First-principles data

At the transition-state theory on optB88-vdW//r²SCAN+rVV10 level, MoF6 adsorbed on a full inhibitor layer of butanal (bound by butanal → C4H7O* + ½ H2; 4.0 per nm²) on W (110), bare (cell footprint 1.48 nm², gas pressure set to 10 Pa) (remark: not checked against measurements; the adsorbed precursor is ionized, so this holds only at about one per cell; with estimated vibrations) shows a lg θ_eq for molecular adsorption at 400 °C, with no reactions considered of -3.7.
At the transition-state theory on r²SCAN+rVV10 level, bis(cyclopentadienyl)dimethylhafnium adsorbed on a full inhibitor layer of butanethiol (bound by BuSH → C4H9S* + ½ H2; 6.1 per nm²) on Cu (111), bare (cell footprint 1.48 nm², gas pressure set to 10 Pa) (remark: not checked against measurements; with estimated vibrations) shows a lg θ_eq for molecular adsorption at 250 °C, with no reactions considered of -10.6.
At the transition-state theory on ωB97M-V//r²SCAN+rVV10 level, (cyclopentadienyl)tris(dimethylamido)hafnium adsorbed on a full inhibitor layer of 1,2,4-triazole (bound by triazole + OH* → C2H2N3* + H2O; 4.2 per nm²) on amorphous HfO2 with 6.7 OH per nm² (1.19 nm² cell, gas at 10 Pa) (remark: not checked against measurements; one patch of a glass that a learned potential made; with estimated vibrations) shows a lg θ_eq for molecular adsorption at 250 °C, with no reactions considered of -9.7.
According to transition-state theory on optB88-vdW//r²SCAN+rVV10, GaCl3 adsorbed on a full inhibitor layer of aniline (bound by aniline → C6H6N* + ½ H2; 4.5 per nm²) on bare TiN(100) surface (cell footprint 1.78 nm², gas pressure set to 10 Pa) (remark: not checked against measurements; its electronic state is in doubt; with estimated vibrations) has a lg θ_eq for molecular adsorption at 250 °C, with no reactions considered of -4.7.
According to transition-state theory on rev-vdW-DF2//r²SCAN+rVV10, bis(ethylcyclopentadienyl)ruthenium adsorbed on a full inhibitor layer of octylphosphonic acid (bound by OctPO3H2 + NH2* → PC8H18O3* + NH3; 4.3 per nm²), less one molecule per cell, on a-Si₃N₄ with 4.3 NH₂/nm² and 4.3 NH/nm² (cell footprint 1.16 nm², gas pressure set to 10 Pa) (remark: not checked against measurements; one patch of a glass that a learned potential made; the reference layer relaxed to a lower form; the slab has a lower form; with estimated vibrations) has a lg θ_eq for molecular adsorption at 250 °C, with no reactions considered of -9.9.
According to transition-state theory on optB88-vdW//r²SCAN+rVV10, bis(acetylacetonato)dicarbonylruthenium adsorbed on Mo (110), bare (cell footprint 1.54 nm², gas pressure set to 10 Pa) (remark: not checked against measurements; the adsorbed molecule has a nearly broken bond) has a lg θ_eq for molecular adsorption at 250 °C, with no reactions considered of 0.0.
According to transition-state theory on HSE06-D3(BJ)//r²SCAN+rVV10, H2 adsorbed on AlN(0001), with NH2 on three in four of the top Al atoms and NH3 on the rest, carrying the product of Mo(cht)(CO)3 → Mo(cht)(CO)2* + CO (cell footprint 1.00 nm², gas pressure set to 10 Pa) (remark: not checked against measurements; the polar slab has an unscreened field) has a lg θ_eq for molecular adsorption at 250 °C, with no reactions considered of -7.0.
At the transition-state theory on ωB97M-V//r²SCAN+rVV10 level, H2 adsorbed on a full inhibitor layer of octylphosphonic acid (bound by OctPO3H2 + OH* → PC8H18O3* + H2O; 4.1 per nm²) on amorphous SiO2 with 4.1 OH per nm² (1.45 nm² cell, gas at 10 Pa) (remark: r2SCAN+rVV10 missed its lab check on layers' densities and losses; one patch of a glass that a learned potential made; the reference surface relaxed to a lower form; the slab has a lower form) shows a lg θ_eq for molecular adsorption at 250 °C, with no reactions considered of -8.3.
At the transition-state theory on rev-vdW-DF2//r²SCAN+rVV10 level, tricarbonyl(cycloheptatriene)molybdenum adsorbed on wurtzite CoO(0001) with 5.7 bridging OH per nm² (a model of native cobalt oxide) (cell footprint 1.40 nm², gas pressure set to 10 Pa) (remark: not checked against measurements; includes a rearrangement of the surface; the adsorbed molecule has a nearly broken bond; this method nearly closes the oxide's gap) shows a lg θ_eq for molecular adsorption at 250 °C, with no reactions considered of -4.0.
At the transition-state theory on r²SCAN+rVV10 level, TiI4 adsorbed on a full inhibitor layer of butanethiol (bound by BuSH → C4H9S* + ½ H2; 5.7 per nm²) on Ru (0001), bare (cell footprint 1.57 nm², gas pressure set to 10 Pa) (remark: not checked against measurements; with estimated vibrations) shows a lg θ_eq for molecular adsorption at 400 °C, with no reactions considered of -8.3.
According to transition-state theory on ωB97M-V//r²SCAN+rVV10, bis(acetylacetonato)dioxomolybdenum adsorbed on a full inhibitor layer of bis(dimethylamino)dimethylsilane (bound by SiMe2(NMe2)2 + H* → SiC4H12N* + C2H7N; 1.8 per nm²) on a-Al₂O₃ with an OH site density of 7.2 sites/nm² (cell footprint 1.11 nm², gas pressure set to 10 Pa) (remark: not checked against measurements; crowded by its periodic images; one patch of a glass that a learned potential made; the slab has a lower form; with estimated vibrations) has a lg θ_eq for molecular adsorption at 250 °C, with no reactions considered of -7.3.
At the transition-state theory on r²SCAN+rVV10 level, MoO2Cl2 adsorbed on a full inhibitor layer of (dimethylamino)trimethylsilane (bound by SiMe3(NMe2) → SiC5H14N* + ½ H2; 1.9 per nm²), less one molecule per cell, on Ir (111), bare (cell footprint 1.59 nm², gas pressure set to 10 Pa) (remark: not checked against measurements; with estimated vibrations) shows a lg θ_eq for molecular adsorption at 400 °C, with no reactions considered of 0.0.
At the transition-state theory on optB88-vdW//r²SCAN+rVV10 level, tetrakis(dimethylamido)hafnium adsorbed on a full inhibitor layer of acetylacetone (enol) (bound by Hacac + OH* → C5H7O2* + H2O; 2.5 per nm²), less one molecule per cell, on disordered RuO2 layer on Ru(0001), with 3.8 OH per nm² (a model of ruthenium's native oxide) (1.57 nm² cell, gas at 10 Pa) (remark: not checked against measurements; its electronic state is in doubt; one patch of a glass that a learned potential made; with estimated vibrations) shows a lg θ_eq for molecular adsorption at 250 °C, with no reactions considered of 0.0.
According to transition-state theory on r²SCAN+rVV10, bis(ethylcyclopentadienyl)ruthenium adsorbed on a full inhibitor layer of bis(dimethylamino)dimethylsilane (bound by SiMe2(NMe2)2 + H* → SiC4H12N* + C2H7N; 2.0 per nm²) on amorphous MoO₃ with an OH density of 4.1 nm⁻², as a model of native Mo oxide (cell footprint 1.46 nm², gas pressure set to 10 Pa) (remark: not checked against measurements; one patch of a glass that a learned potential made; with estimated vibrations) has a lg θ_eq for molecular adsorption at 250 °C, with no reactions considered of -7.9.
According to transition-state theory on optB88-vdW//r²SCAN+rVV10, H2 adsorbed on amorphous WO3 with 4.1 OH per nm² (a model of tungsten's native oxide), carrying the product of O-H* + Ru(EtCp)(dmpd) → O-Ru(EtCp)* + Hdmpd (cell footprint 1.46 nm², gas pressure set to 10 Pa) (remark: not checked against measurements; one patch of a glass that a learned potential made; the precursor's own reaction is doubtful) has a lg θ_eq for molecular adsorption at 250 °C, with no reactions considered of -7.7.
At the transition-state theory on rev-vdW-DF2//r²SCAN+rVV10 level, MoO2Cl2 adsorbed on a full inhibitor layer of (dimethylamino)trimethylsilane (bound by SiMe3(NMe2) + H* → SiC3H9* + C2H7N; 3.3 per nm²) on Si0.5Ge0.5(100), with OH on each dimer's Si and H on its Ge, on alternate sides of the row (1.22 nm² cell, gas at 10 Pa) (remark: not checked against measurements; one random arrangement of the alloy; with estimated vibrations) shows a lg θ_eq for molecular adsorption at 400 °C, with no reactions considered of -10.6.